Simulation summary

compound & symmetry & case & theory & remark & result \\
\hline
4H-SiC & P63mc & Mg on Si's site next to a vacancy of C, 4H polytype, charge +1, spin 1/2, on the hexagonal site of Si and the quasi-cubic site of C, about C1 symmetry, nucleus: Mg with 3 C at 2.08 to 2.21 Å, part of the defect, 2.21 Å from the atom with the most spin & DD-PBE0 on HSE06 geometries & - & quadrupole coupling eQVzz/h of ²⁵Mg -18.0 MHz; net spin on the atom (in its Voronoi cell) 0.054 electrons \\
β-silicon nitride & P6₃/m, hexagonal & pair made of a H interstitial defect and Si-site Mg (Hᵢ–Mg_Si), charge 0, spin 1/2, about Cs symmetry, nucleus: Mg with 4 N at 1.92 to 2.07 Å and 1 H at 2.12 Å, part of the defect, 1.94 Å from the atom with the most spin & PBEsol on HSE06 geometries & - & quadrupole coupling eQVzz/h of ²⁵Mg 16.2 MHz; net spin on the atom (in its Voronoi cell) -0.001 electrons \\
quartz (silica) & P3₂21, trigonal & pair made of Si-site Mg and Si-site B (Mg_Si–B_Si), charge -2, spin 1/2, about C1 symmetry, nucleus: Mg with 4 O at 1.87 to 2.00 Å, part of the defect, 2.0 Å from the atom with the most spin & DD-PBE0 on HSE06 geometries & - & quadrupole coupling eQVzz/h of ²⁵Mg 10.1 MHz; net spin on the atom (in its Voronoi cell) -0.001 electrons \\
MgO (magnesium oxide) & - & pair made of an O vacancy and a Mg vacancy (V_O–V_Mg), charge -1, spin 1/2, about C4v symmetry, nucleus: Mg with 5 O at 2.02 to 2.14 Å, 3.12 Å from the atom with the most spin, mean of 4 alike & r2SCAN on HSE06 geometries & - & quadrupole coupling eQVzz/h of ²⁵Mg 7.30 MHz; net spin on the atom (in its Voronoi cell) 0.138 electrons \\
ZnO (zinc oxide) & - & pair made of a Zn vacancy and Zn-site Mg (V_Zn–Mg_Zn), charge +1, spin 3/2, about Cs symmetry, nucleus: Mg with 4 O at 1.92 to 1.98 Å, part of the defect, 4.74 Å from the atom with the most spin & r2SCAN on HSE06 geometries & - & quadrupole coupling eQVzz/h of ²⁵Mg -4.15 MHz; net spin on the atom (in its Voronoi cell) -0.002 electrons \\
cubic diamond (carbon) & - & Mg on a lattice site (Mg_C), charge 0, spin 1, about C3v symmetry, nucleus: Mg with 12 C at 1.83 to 2.56 Å, part of the defect, 1.86 Å from the atom with the most spin & HSE06 & - & quadrupole coupling eQVzz/h of ²⁵Mg -30.1 MHz; field-gradient asymmetry η 0.00; net spin on the atom (in its Voronoi cell) 0.126 electrons; net s spin on the atom (in its PAW sphere) -0.009 electrons; net p spin on the atom (in its PAW sphere) 0.079 electrons; net d spin on the atom (in its PAW sphere) 0.038 electrons \\
Si (silicon) & - & Mg on a lattice site (Mg_Si), charge 0, spin 1, about C3v symmetry, nucleus: Mg with 4 Si at 2.49 to 2.61 Å, part of the defect, 2.58 Å from the atom with the most spin & HSE06 & rough, as it's sensitive to the k-mesh & quadrupole coupling eQVzz/h of ²⁵Mg -13.5 MHz; field-gradient asymmetry η 0.00 \\
monoclinic hafnium oxide & P2₁/c, monoclinic & pair made of an O vacancy and Hf-site Mg (V_O–Mg_Hf), charge +1, spin 1/2, on the O site with 3 Hf at a mean 2.08 Å, about C1 symmetry, nucleus: Mg with 6 O at 2.07 to 2.18 Å, part of the defect, 2.18 Å from the atom with the most spin & r2SCAN on HSE06 geometries & this charge is never the stable one & quadrupole coupling eQVzz/h of ²⁵Mg -8.15 MHz; net spin on the atom (in its Voronoi cell) -0.004 electrons \\